Computed values

Q: What does r2SCAN give for La<sub>3</sub>ScSi<sub>2</sub> in Immm?
A: The saturation magnetization is 0.14 T and the spin polarization at E<sub>F</sub> is 15 %.